1. KNa2P (Pmmn), +1.5% biaxial strain in the (001) plane, other dimensions held: PET-OMAD-S (machine-learned potential) (remark: without LO-TO splitting) maximum zone-center phonon frequency (no LO-TO splitting) 223 cm-1
2. Hf2RuCu (Fm-3m), +0.8% uniaxial strain along [110]: DFT (r2SCAN) volumetric mass density 12.79 g/cm³, mean nearest-neighbor separation 2.794 Å, shortest Hf–X distance (X in the first shell) 2.793 Å, longest center-to-vertex distance in the Hf coordination polyhedron 2.810 Å, mean ε_trans -0.289 %
3. CdHgMgTe4Zn (Pm, monoclinic): GW (G₀W₀@r2SCAN) computed E_gap 1.7 eV
4. Ca4MgZnP2As2 (Cm): DFT (r2SCAN) average volume per atom 24 A^3/atom